Simulation summary

r²SCAN run on MnRuGa2 in I4/mmm, tetragonal, neutral Mn vacancy, Mn-rich limit finished: defect formation energy = 0.80 eV